Computed values

PET-OMAD-S (machine-learned potential) gives TiSiC2 (space group P3m1) (+1% uniaxial strain along [0001]) a V/N of 11.6 Å³/atom.
DFT-PBEsol predicts that NiSi3P4 (space group I-42m, no. 121) (-3% isotropic strain within the (001) plane) has a relative change in the (001) interplanar spacing of 2.886 %.